DFT results

Crystal & Space group & Case & Functional & Remark & Result \\
\hline
SnNi$_2$Ta & Fm$\bar{3}$m & - & DFT-PBEsol & - & D(E) averaged from about 0.2 eV below to about 0.2 eV above E$_F$ 0.474 states/eV per atom; average Fermi velocity 4.636 10⁵ m/s; polycrystalline shear modulus in the Voigt-Reuss-Hill approximation 48.36 GPa; polycrystalline Young's modulus (Hill) 134.3 GPa; c$_{11}$ 227.0 GPa; c$_{12}$ 188.2 GPa \\
NiScLiSi & F$\bar{4}$3m & - & PET-OMat-S (machine-learned potential) & - & softest optical mode frequency at q = 0 (negative if unstable) 214.8 cm^-1 \\
SnInCaH & P3m1 & - & HISS & - & electron effective mass m* 0.19 m_0 \\
Ge5SSe3Te & R3m & - & PBE0-1/3 & - & calculated minimum direct band gap 1.842 eV \\
VTiP & P$\bar{6}$2m & - & DFT-PBEsol & doubtful & resistivity ρ at 300 K 146.6 uOhm cm \\
BiIrS & Pca2$_1$ & on the lattice of IrSbS & DD-r2SCANH & - & calculated minimum direct band gap 1.465 eV \\
Zn$_3$CdTe$_4$ & Pmm2 & - & DFT (r2SCAN) & - & a-axis length 4.390 Å; lattice parameter b 8.812 Å; c-axis length 6.230 Å; D$_{calc}$ 5.643 g/cm3; mean NN distance 2.672 Å \\
In$_2$Cu$_2$NiCo$_3$ & Fmmm & - & r2SCAN+rVV10 & doubtful: it relaxed to a cell whose proportions differ from the given one's by over 8% & D(E) averaged from about 0.4 eV below to about 0.4 eV above E$_F$ 0.545 states/eV per atom; spin polarization ratio near the Fermi energy -36.47 %; maximum atom-resolved spin moment 1.769 Bohr magnetons; excess enthalpy over a mechanical mixture of P4/mmm Ni$_2$CuIn and P4/mmm Co$_2$CuIn 16.60 meV/atom \\
Ga2Al2N3As & Cmm2 & - & vdW-DF-cx & doubtful: it includes the strain energy of another functional's geometry & ΔH$_f$ -0.68 eV atom⁻¹ \\
Li2SnO3 & Cmmm & - & hybrid DFT (HSE06) & - & ΔH$_f$ -1.92 eV atom⁻¹ \\
AlAuInCa & Cmc2$_1$ & - & DFT-PBEsol & - & D(E) averaged from about 0.2 eV below to about 0.2 eV above E$_F$ 0.340 states/eV per atom; polycrystalline shear modulus in the Voigt-Reuss-Hill approximation 42.75 GPa; polycrystalline Young's modulus (Hill) 107.1 GPa; ν$_H$ 0.253; longitudinal wave speed c$_L$ in a polycrystal 4.173 km s⁻¹; transverse sound velocity v$_t$ of the polycrystalline aggregate 2.401 km s⁻¹ \\
AlGa$_4$In$_2$P$_7$ & Imm2 & - & PET-OMAD-S+D3(BJ) (machine-learned potential) & - & ΔH$_f$ -0.32 eV atom⁻¹ \\
BeZnPbSiAs4 & I-4 & - & hybrid DFT (HSE06) & - & calculated minimum direct band gap 1.019 eV \\
Na$_2$GeMoN$_4$ & I$\bar{4}$ & - & DFT (r2SCAN) & - & direction-averaged hole mass m$_h$ (harmonic mean) 1.968 m_0 \\
AlPb$_2$Ir$_3$ & P4/mmm & on the lattice of Ir3Ga2Al & hybrid DFT (HSE06) & - & D(E) averaged from about 0.2 eV below to about 0.2 eV above E$_F$ 0.612 states/eV per atom \\
NiAgSb$_2$ & P$\bar{3}$m1 & - & SevenNet-0 (machine-learned potential) & - & bulk modulus 85 GPa \\
Mg2Cd2HgTe5 & R3m & -1.2% biaxial strain in the (0001) plane & GW (G0W0@r2SCAN) & - & calculated minimum direct band gap 1.461 eV \\
Ta$_2$PtS$_3$Se$_3$ & P3m1 & - & SCAN+rVV10 & - & atomic volume 20.8 Å³/atom \\
Ru$_2$YGeSi & I4mm & - & DFT (r2SCAN) & - & resistivity ρ at 300 K 17.8 uOhm cm \\
Cd2MnI5Cl & Cm & -3% uniaxial strain along [100] & DFT (LDA) & - & atomic volume 29.6 Å³/atom \\
SiO2 & Ibam & at 6 GPa & PBEsol+D3(BJ) & - & softest optical mode frequency at q = 0 (negative if unstable) 228.4 cm^-1 \\
RuMo$_3$CN & C2 & - & DFT (r2SCAN) & - & a-axis length 5.895 Å; lattice parameter b 8.267 Å; c-axis length 4.161 Å; D$_{calc}$ 9.586 g/cm3; mean NN distance 2.092 Å; average distance between Mo and its 3 nearest neighbours 2.100 Å \\
AlNi$_2$Y & P4/mmm & on the lattice of ScNi2Al & DFT-PBEsol & - & D(E) averaged from about 0.2 eV below to about 0.2 eV above E$_F$ 0.564 states/eV per atom; average Fermi velocity 4.965 10⁵ m/s; Drude plasma energy ħω_p averaged over directions 5.960 eV; Drude ħω_p (ab-plane component) 5.799 eV; Drude plasma energy ħω_p along the c axis 6.268 eV; orientation-averaged ρλ product 8.270 10⁻¹⁶ Ω m² \\
SnCdMgS$_3$ & P3m1 & - & PET-OMat-S (machine-learned potential) & - & bulk modulus 64 GPa \\